DFT results

r2SCAN meta-GGA run on Sc3RhO [I4/mcm] finished: interband ε2 averaged over 800–2500 nm = 22
r2SCAN meta-GGA run on tetragonal Sc2Rh4InGa [P4/mmm] finished: interband ε2 averaged over 800–2500 nm = 39
r2SCAN meta-GGA run on tetragonal ErCuAs2 [P4/nmm] finished: interband ε2 averaged over 800–2500 nm = 15
r2SCAN meta-GGA run on La2Ir2Zn [C2/c] finished: interband ε2 averaged over 800–2500 nm = 34
r2SCAN meta-GGA run on La2Rh2In [Immm] finished: interband ε2 averaged over 800–2500 nm = 30
r2SCAN meta-GGA run on tetragonal Co2HfGa [P4/mmm] finished: interband ε2 averaged over 800–2500 nm = 19
r2SCAN meta-GGA run on tetragonal Ti5GeSb2 [I4/mcm] finished: interband ε2 averaged over 800–2500 nm = 35
r2SCAN meta-GGA run on orthorhombic La3Ir4Zn4 [Immm] finished: interband ε2 averaged over 800–2500 nm = 42
r2SCAN meta-GGA run on tetragonal Hf3Pd5 [P4/mmm] finished: interband ε2 averaged over 800–2500 nm = 26
r2SCAN meta-GGA run on orthorhombic Zr4ZnGa3 [Pmm2] finished: interband ε2 averaged over 800–2500 nm = 26
r2SCAN meta-GGA run on trigonal La2MgZn6 [P-3m1] finished: interband ε2 averaged over 800–2500 nm = 46
r2SCAN meta-GGA run on hexagonal Nb2ZnAl3 [P6_3/mmc] finished: interband ε2 averaged over 800–2500 nm = 32
r2SCAN meta-GGA run on tetragonal SrScPt2Ga [I-4m2] finished: interband ε2 averaged over 800–2500 nm = 23
r2SCAN meta-GGA run on orthorhombic Sc2ZnAl3 [Fmmm] finished: interband ε2 averaged over 800–2500 nm = 26
r2SCAN meta-GGA run on trigonal Fe2Si3 [P-3m1] finished: interband ε2 averaged over 800–2500 nm = 21
r2SCAN meta-GGA run on rhombohedral Ba3Ni7B2 [R-3m] finished: interband ε2 averaged over 800–2500 nm = 31